rhombohedral HgMg₂Te₅Zn₂ (space group R3m, rhombohedral), under +6.75% shear between [0001] and [112̄0]
functional: PBEsol
energy difference ΔE with respect to the unstrained lattice: 5.447 meV/atom
shearing stress (τ): 0.824 GPa

tetragonal AlZr₂ (space group I4/mcm, tetragonal), [100] axis strained uniaxially by +1.5%
functional: MACE-MPA-0 (machine-learned potential)
energy difference ΔE with respect to the unstrained lattice: 0.006 meV/atom
longitudinal stress in uniaxial tension (+) or compression (−): -0.001 GPa

rhombohedral antimony tritelluride, [11̄00] axis strained uniaxially by -0.8%
functional: LDA
energy difference ΔE with respect to the unstrained lattice: 0.350 meV/atom
longitudinal stress in uniaxial tension (+) or compression (−): -0.450 GPa

zinc-blende CdTe (space group F-43m), +4.5% uniaxial strain along [110], other dimensions held
functional: SCAN+rVV10
energy difference ΔE with respect to the unstrained lattice: 12.08 meV/atom
longitudinal stress in uniaxial tension (+) or compression (−): 2.838 GPa